First-principles data

crystal	case	theory	remark	result
Sn-O bond breaking by H2O2(aq), without O-O scission, in SnO2 modeled as a Sn(OH)F2-OSn(OH)3 cluster	3 further explicit waters, etchant at 1 mol/L, a path on which the metal first binds the new group	ωB97M-V/C-PCM//B3LYP-D4	this method missed its lab check; the change with temperature is unreliable; rough, as its top isn't a saddle; the metal has fewer neighbors than in many solids, so may react far more easily than its film; the metal may hold too few waters; ωB97M-V's barriers on metals are below measured ones; forms with a further bridge, which can be much lower, were left out	lg(k/s⁻¹) per bond from Eyring theory at 80 °C and c(etchant) = 1 mol/L 2.3
the aqueous oxidation of the Si-H bond of Si(SiH3)(OH)2-H (a cluster model of silicon) by H2O2 with F⁻	3 further explicit waters, etchant at 1 mol/L, its parts already together, multistep oxidation	ωB97M-V/C-PCM//B3LYP-D4	this method missed its lab check; the change with temperature is unreliable; probably too high, as this functional overestimates saddles with a long O-O bond	log10 of the reaction rate per bond in 1/s from the Eyring equation at 80 °C with the preassociated etchant complex at 1 M -3.2